| Compound | Case | Theory | Remark | Result |
|---|---|---|---|---|
| Al(C2H5)3* on Al/Co-terminated CoAl(110) precovered with 14.3 Al*/nm² | simulation cell of 0.91 nm² in the surface plane | rev-vdW-DF2 | an adsorbed state may be short-lived; it may split as it lands | shortest bond from adsorbate Al to surface Al 2.73 Å; shortest bond from adsorbate C to surface Al 2.07 Å; longest Al-C bond length within the adsorbate 2.47 Å; longest C-C bond length within the adsorbate 1.54 Å |
| AlCl2(ads) on NiAl(100) with Al termination | - | rev-vdW-DF2 | - | shortest bond from adsorbate Al to surface Al 2.59 Å; shortest bond from adsorbate Cl to surface Al 2.32 Å; longest Al-Cl bond length within the adsorbate 2.40 Å |